First-principles data

bond scission of adsorbed CH3N(C)CH2CNCH2 that gives CH3N(C)CH2CNCH* and H* on cobalt (0001)
functional: harmonic transition-state theory on rev-vdW-DF2
remark: this method missed its lab check on barriers
log10 kf(200 °C) in s⁻¹: 8.8
log10 kf(300 °C) in s⁻¹: 9.6
log10 kf(400 °C) in s⁻¹: 10.2
log10 kb (s⁻¹ per site, unit coverages) at 300 °C: 8.2

brookite (TiO2)_8 containing 4 substitutional Te at Ti positions, single quasirandom atomic arrangement, relaxed to σij = 0
functional: r2SCAN+rVV10
remark: this method missed its lab check; functionals give different forms of the rutile cell; these methods wrongly put other TiO2 phases below rutile; the brookite cell's phonons weren't tested
total energy with respect to the rutile phase: -178.8 meV per formula unit

single Cr adatom on freestanding graphene with a four-atom hole (one C and its three neighbours) passivated by one H per rim atom (6 rim atoms)
functional: r2SCAN+rVV10
remark: not checked against measurements; a lower path may be missing; may not be converged; leaving the opening costs more
cross-layer diffusion barrier starting at the landing site: 0.32 eV

decomposition of H2O* to OH* and H* on the Sc/Si-terminated (010) surface of ScSi indexed with c < a < b
functional: harmonic transition-state theory on rev-vdW-DF2
remark: this method missed its lab check on barriers
log10 kf(200 °C) in s⁻¹: 8.8
log10 kf(300 °C) in s⁻¹: 9.5
log10 kf(400 °C) in s⁻¹: 9.9
log10 kb (s⁻¹ per site, unit coverages) at 300 °C: -2.3
reactive sticking coefficient at 300 °C (log10): 0.0

amorphous SiO2 with 4.1 OH/nm², tetrakis(dimethylamido)molybdenum adsorbed on a full inhibitor layer of (dimethylamino)trimethylsilane (bound by SiMe3(NMe2) + H* → SiC3H9* + C2H7N; 2.8 per nm²), slab cell with a surface area of 1.45 nm²
functional: optB88-vdW//r2SCAN+rVV10
remark: not checked against measurements; one patch of a glass that a learned potential made; the slab has a lower form
non-dissociative adsorption energy (negative if bound): -0.77 eV

β-Si3N4 (P63/m), P on Si's site next to interstitial H, in its lowest form at each charge
functional: r2SCAN
remark: the pair may not be bound; not checked against measurements
lowest eigenvalue of the elastic dipole tensor in charge state +2, with the Fermi level at the VBM (positive for lattice expansion): -3.7 eV
intermediate principal value of the elastic dipole tensor (positive = expansive) for charge state +2, Fermi level at the VBM: -0.4 eV
largest principal value of the elastic dipole tensor in charge state +2 with the Fermi level at the VBM (positive for lattice expansion): 1.3 eV

gaseous Zr(vinyl)Cl3⁻, doublet, anion of: trichloro(vinyl)zirconium
functional: ωB97X-D3(BJ)
lowest spin population on an individual chlorine atom from Hirshfeld analysis: 0.03
highest Hirshfeld spin population among the chlorine atoms: 0.04

Si0.5Ge0.5(100)-(2×1), with one H on each dimer atom, etch step (*Ge)(*GeH)(*Si)Si(OH) + H2O(g) → (*Ge)(*Si)Si(OH)2 + *GeH2 (H2O breaking the Si-Ge dimer bond), at the Si that starts bonded to O at 1.66, Si at 2.36, Ge at 2.40 and Ge at 2.46 Å, whose 2.46 Å bond breaks, 1.22 nm² cell
functional: transition-state theory on r2SCAN+rVV10
remark: this method missed its lab check on barriers; one random arrangement of the alloy
log10 reaction rate (s⁻¹ per free site, from gas, 1 Torr, 25 °C): -10.0
log10 reaction rate (s⁻¹ per free site, from gas, 1 Torr, 250 °C): -4.6
log10 reaction rate (s⁻¹ per free site, from gas, 1 Torr, 600 °C): -1.6
log10 k (k in s⁻¹, reaction from the adsorbed state, 25 °C): -7.3
log10 k (k in s⁻¹, reaction from the adsorbed state, 250 °C): 1.0
log10 k (k in s⁻¹, reaction from the adsorbed state, 600 °C): 5.5

amorphous In-Zn mixed oxide with a molar In-to-Zn ratio of 1:3, O atom (neighbours Zn at 1.91 Å (which has 3 O), Zn at 2.00 Å (4 O), Zn at 2.01 Å (4 O), In at 2.14 Å (5 O); 3.08 Å from the defect) at an O vacancy (charge +2; the missing O was bonded to 2 In and 2 Zn; nearest metals In at 2.2 Å, Zn at 2.5 Å, Zn at 2.5 Å, In at 2.7 Å and In at 3.2 Å), 1 eV smearing, energy calibration from the experimental ZnO peak position
functional: LAK with a full core hole on r2SCAN geometries
remark: not checked against measurements; a learned potential made the glass
X-ray absorption cross-section σ at O K-edge peak 1 of 2: 1.07 Mb
absolute height of the 2nd of 2 peaks in the oxygen K-edge absorption spectrum: 0.60 Mb

diffusion of the interstitial H in bulk CsCl-type RuAl
functional: RPBE
remark: not checked against measurements
migration activation energy: 0.19 eV

the reaction Mo(HN(CH3)2)(N(CH3)2)3(NH)* → Mo(N(CH3)2)3(NH)* + HN(CH3)2* on Mo/N-terminated β-Mo2N(001)
functional: harmonic transition-state theory on RPBE//rev-vdW-DF2
remark: the barrier may be too low, as DFT didn't follow the whole path; a much lower path may exist; the saddle is mainly another motion than the bond's breaking
log10 kf(200 °C) in s⁻¹: 5.4
log10 kf(300 °C) in s⁻¹: 7.3
log10 kf(400 °C) in s⁻¹: 8.5
log10 kb (s⁻¹ per site, unit coverages) at 300 °C: -7.4

underdense amorphous InGaZnO4 of density 4.75 g/cm³, metal with a share of the trapped electrons at an O vacancy holding one H (charge -1; with two electrons trapped on metals)
functional: r2SCAN ΔSCF
remark: not checked against measurements; a learned potential made the glass; some sites may ionize in a larger cell; some sites aren't minima in HSE06; most sites are probably less stable than at charge +1
1-standard-deviation spread of the Ga 2p XPS chemical shift over the 5 sites at which that atom is gallium: 0.39 eV

amorphous MoO3 with 4.1 OH/nm² (model of the native oxide on Mo), reaction [C2H3O2]* + Hf(NMe2)4 → NMe2* + [C2H3O2]Hf(NMe2)3* (Hf(NMe2)4 = tetrakis(dimethylamido)hafnium) at a full inhibitor layer of acetic acid (bound by AcOH + OH* → C2H3O2* + H2O; 4.1 per nm²), in-plane cell area 1.46 nm², pressure of the gas 10 Pa
functional: transition-state theory on r2SCAN+rVV10
remark: not checked against measurements; a lower path may exist; a structure isn't fully relaxed; from a constrained structure, not a true saddle; includes a rearrangement of the surface; one patch of a glass that a learned potential made; the reference layer relaxed to a lower form; with estimated vibrations
log10 of the site-normalised forward rate (s⁻¹) at 250 °C, reverse step neglected: 4.1

Mo(110) with a top layer of composition Mo0.75W0.25
functional: PBEsol
remark: the added element's arrangement is assumed
WF: 4.77 eV

the gas-phase dissociative ionization e⁻ + GaClBr2 → GaBr2⁺ + Cl + 2 e⁻
functional: CCSD(T)//ωB97X-D3(BJ)
remark: not checked against measurements
0 K thermochemical threshold energy: 11.88 eV

Ru(0001) + (2×2)-O_hcp at θ = 1/4, reaction Ru(EtCp)2 → Ru(EtCp)* + EtCp* (Ru(EtCp)2 = bis(ethylcyclopentadienyl)ruthenium), slab cell with a surface area of 1.01 nm²
functional: RPBE//r2SCAN+rVV10
remark: not checked against measurements
ΔEr for forming the adsorbed products from the non-interacting reactants, with the surface annealed: 1.76 eV

Hf-site La in TiN(111)/o-phase Hf0.5Zr0.5O2/TiN(111), o-phase Hf0.5Zr0.5O2, distance to outer electrode plane 7.7 Å (interface 2), site CN = 7 (O), 6.3×10¹³ cm⁻²
functional: LAK
remark: one site in one model
Bader electrons gained by the electrode from the defect: 0.08
net atomic charge of La from Bader analysis: 2.18 e

Mo in place of one Ti atom 0.2 Å below the TiN(100) surface
functional: rev-vdW-DF2
remark: run without spin, though it may be magnetic
height h of Mo above the top atoms of the bare surface: -0.23 Å
off-centre displacement of the molybdenum atom: 0.06 Å
distance between Mo and the closest N atom: 2.01 Å
net Bader charge of Mo: 1.37 e
maximum relaxation distance of any host atom: 0.09 Å

acetic acid adsorbed on hydroxylated monoclinic HfO2(001), with 7.6 bridging OH per nm², coverage 0.95 per nm², intact
functional: RPA+rSE@PBEsol//r2SCAN+rVV10
remark: not checked against measurements; at best metastable, as a reacted form is lower in r2SCAN+rVV10
E_ads (negative for stable adsorption): -1.33 eV

amorphous Al2O3 with 7.2 OH groups/nm², F atom (bonded to Hf, and to Al of the surface) of intact adsorbed HfF4, adsorbed at an areal density of 0.90/nm²
functional: r2SCAN on r2SCAN+rVV10 geometries
remark: one small patch, and a learned potential made the glass; the surface is metastable, as it has a lower form; a bond of the surface opens
ground-state Bader charge of F: -0.83 e
Bader atomic charge q(F) in the core-hole final state, hole charge counted: -0.02 e
gain in QTAIM electron population of the adsorbate due to the core hole (exaggerates the charge transfer): 0.15

cubic intermetallic Al3Sc (#221), freestanding 0.47-nm-diameter nanowire oriented along the [110] direction, 6 atoms per unit cell, composition Al4Sc2, T = 300 K, transport along the wire axis
functional: r2SCAN
remark: not checked against measurements; another spin state competes
ballistic conductance Gb: 2.10 G₀
ballistic electrical conductance divided by cross-section area: 0.918 ×10¹⁵ S/m²
per-area ballistic conductance ratio (G/A)/(G/A)_bulk: 1.61
conductivity relative to bulk at the same constant relaxation time: 0.793

wurtzite AlN with Ti on 8.33% of the cation sites and C on 8.33% of the anion sites, stress-free, one quasi-random Al44Ti4C4N44 cell, single domain
functional: r2SCAN
remark: not checked against measurements
piezoelectric coefficient e33: 1.71 C/m²
piezoelectric coefficient e31: -0.58 C/m²
piezoelectric coefficient e15: -0.24 C/m²
e31,eff of a substrate-clamped thin film: -1.18 C/m²

InP (F-43m), in tension along [100], other stresses relaxed
functional: r2SCAN
length of the most stretched In–P bond at 0% tensile strain: 2.558 Å
length of the most stretched In–P bond at 1% tensile strain: 2.560 Å
length of the most stretched In–P bond at 2.5% tensile strain: 2.564 Å
length of the most stretched In–P bond at 5% tensile strain: 2.573 Å
length of the most stretched In–P bond at 7.5% tensile strain: 2.583 Å
length of the most stretched In–P bond at 10% tensile strain: 2.595 Å

gas-phase dissociative ionization e⁻ + GaMe3(OH2) → GaMe2(OH2)⁺ + CH3 + 2 e⁻
functional: B2GP-PLYP-D3(BJ)//ωB97X-D3(BJ)
remark: not checked against measurements
0 K thermochemical threshold energy: 8.27 eV